Computed values

When the fourth transition state in the aqueous cleavage of the Si-Si bond of Si(SiH3)F2-SiH3 (a cluster model of silicon) by HF2⁻ (3 further explicit waters, etchant at 1 mol/L, associative path; at this point: 2 H transfers) is calculated with B3LYP-D4/C-PCM, the distance between the central Si and the leaving Si is 5.815 angstrom and the imaginary-mode frequency ν_i (magnitude) is 689 cm-1.
When the first intermediate in the aqueous cleavage of the Si-Si bond of Si(OSiH3)(SiH3)2-SiH3 (a cluster model of silicon under its native oxide) by OH⁻ (3 further explicit waters, etchant at 1 mol/L, associative path; at this point: adduct) is calculated with B3LYP-D4/C-PCM, the distance between the central Si and the leaving Si is 2.348 angstrom.
When the second transition state in the aqueous cleavage of the Si-Si bond of Si(OH)3-SiH3 (a cluster model of silicon) by HF2⁻ (no further explicit waters, etchant at 1 mol/L, associative path; at this point: Si-Si breaks and 2 H transfers) is calculated with B3LYP-D4/C-PCM, the distance between the central Si and the leaving Si is 3.339 angstrom and the imaginary-mode frequency ν_i (magnitude) is 88 cm-1.
When the third transition state in the aqueous cleavage of the Si-Si bond of SiH2(OH)-Si(OH)3 (a cluster model of silicon) by HF (3 further explicit waters, etchant at 1 mol/L, associative path; at this point: 3 H transfers) is calculated with B3LYP-D4/C-PCM, the distance between the central Si and the leaving Si is 4.062 angstrom and the imaginary-mode frequency ν_i (magnitude) is 431 cm-1.
When the first transition state in the aqueous cleavage of the Si-Si bond of SiH2(OH)-Si(OH)3 (a cluster model of silicon) by OH⁻ (3 further explicit waters, etchant at 1 mol/L, associative path; at this point: Si-O forms and 2 H transfers) is calculated with B3LYP-D4/C-PCM, the distance between the central Si and the leaving Si is 2.358 angstrom, the imaginary-mode frequency ν_i (magnitude) is 844 cm-1, the silicon–oxygen separation along the forming bond is 2.819 angstrom and the angle between the incoming and leaving groups at the reaction center is 77 degrees.
When gaseous Si(SiMe3)Cl2⁺ (singlet, cation of: dichloro(trimethylsilyl)silicon) is calculated with ωB97X-D3(BJ), the Si–Si separation is 2.396 angstrom, the distance between the central Si atom and a coordinating Cl atom is 1.981 angstrom, the Cl-Si-Cl angle (at the central atom) is 112 degrees, the smallest Cl-Si-Si angle (at the central atom) is 123 degrees and the largest Cl-Si-Si angle (at the central atom) is 124 degrees.
When the second transition state in the aqueous cleavage of the Si-Si bond of Si(OH)3-SiH2OH (a cluster model of silicon) by HF (3 further explicit waters, etchant at 1 mol/L, associative path; at this point: Si-Si breaks) is calculated with B3LYP-D4/C-PCM, the distance between the central Si and the leaving Si is 3.077 angstrom and the imaginary-mode frequency ν_i (magnitude) is 138 cm-1.
We ran B3LYP-D4/C-PCM on the fourth transition state in the aqueous oxidation of the Si-Si bond of Si(SiH3)2F-SiH3 (a cluster model of silicon) by HO2⁻ (3 further explicit waters, etchant at 1 mol/L, multistep oxidation; at this point: Si-O forms, Si-Si breaks, O-O breaks and H transfer) and found that its distance between the central Si and the leaving Si is 2.479 angstrom and its imaginary-mode frequency ν_i (magnitude) is 391 cm-1.
We ran B3LYP-D4/C-PCM on the second intermediate in the aqueous oxidation of the Si-Si bond of SiF-Si at a corner of a ten-atom cage cut from silicon and capped with H, as on a (111) face (a cluster model of silicon) by HO2⁻ (3 further explicit waters, etchant at 1 mol/L, multistep oxidation; at this point: with the bond broken and a new group on the center) and found that its distance between the central Si and the leaving Si is 3.816 angstrom, its new Si–O bond length is 1.653 angstrom and its angle between the newly formed bond and the leaving-group bond is 76 degrees.
When the third transition state in the aqueous cleavage of the Si-Si bond of Si(OSiH3)3-SiH3 (a cluster model of silicon under its native oxide) by water (3 further explicit waters, in pure water, associative path; at this point: Si-Si breaks and H transfer) is calculated with B3LYP-D4/C-PCM, the distance between the central Si and the leaving Si is 3.260 angstrom and the imaginary-mode frequency ν_i (magnitude) is 108 cm-1.
We ran B3LYP-D4/C-PCM on the first intermediate in the aqueous cleavage of the Si-Si bond of Si(SiH3)2(OH)-SiH3 (a cluster model of silicon) by OH⁻ (3 further explicit waters, etchant at 1 mol/L, associative path; at this point: adduct) and found that its distance between the central Si and the leaving Si is 2.500 angstrom.
When the first intermediate in the aqueous cleavage of the Si-Si bond of SiH2(OH)-Si(SiH3)2GeH3 (a cluster model of SiGe) by F⁻ (3 further explicit waters, etchant at 1 mol/L, associative path; at this point: adduct) is calculated with B3LYP-D4/C-PCM, the distance between the central Si and the leaving Si is 2.375 angstrom, the new Si–F bond length is 1.850 angstrom and the angle between the newly formed bond and the leaving-group bond is 86 degrees.
When the first transition state in the aqueous oxidation of the Si-Si bond of Si(SiH3)F2-SiH3 (a cluster model of silicon) by H2O2 with HCl (3 further explicit waters, etchant at 1 mol/L, its parts already together, multistep oxidation; at this point: Si-O forms and H transfer) is calculated with B3LYP-D4/C-PCM, the distance between the central Si and the leaving Si is 2.360 angstrom, the imaginary-mode frequency ν_i (magnitude) is 377 cm-1, the silicon–oxygen separation along the forming bond is 1.939 angstrom and the angle between the incoming and leaving groups at the reaction center is 87 degrees.
We ran ωB97X-D3(BJ) on the reaction of SiBr₄ with SiH₄ to form SiH₃SiBr₃ and HBr in the gas phase and found that its Si-Si distance (new bond in the first product) is 2.31 Å, its Si-Si Mayer bond order (new bond in the first product) is 0.94, its Si Hirshfeld charge (reaction site, first product) is 0.19 e, its new H–Br bond length in the second product is 1.42 angstrom and its MBO(H–Br) for the new bond in the second product is 0.99.
We ran B3LYP-D4/C-PCM on the fourth transition state in the aqueous cleavage of the Si-Si bond of SiH3-SiH3 (a cluster model of silicon) by water (helped by ethylenediamine) (3 further explicit waters, etchant at 1 mol/L, associative path; at this point: 2 H transfers) and found that its distance between the central Si and the leaving Si is 7.684 angstrom and its imaginary-mode frequency ν_i (magnitude) is 1357 cm-1.
We ran B3LYP-D4/C-PCM on the second intermediate in the aqueous cleavage of the Si-Si bond of SiH2(OH)-SiH(SiH3)2 (a cluster model of silicon) by F⁻ (3 further explicit waters, etchant at 1 mol/L, associative path; at this point: with the bond broken and a new group on the center) and found that its distance between the central Si and the leaving Si is 4.390 angstrom, its new Si–F bond length is 1.638 angstrom and its angle between the newly formed bond and the leaving-group bond is 83 degrees.